First-principles data

Q: What does DFT (r2SCAN) give for Cd on Ga's site next to a vacancy of N in wurtzite GaN (space group P63mc) (charge +2, atom: N with 3 Ga at 1.89 to 1.93 Å and 1 Cd at 2.14 Å, 2.1 Å from the defect)?
A: The ground-state q_Bader(N) is -1.55 e and the Bader charge difference Δq of N (defective minus pristine crystal) is 0.06 e.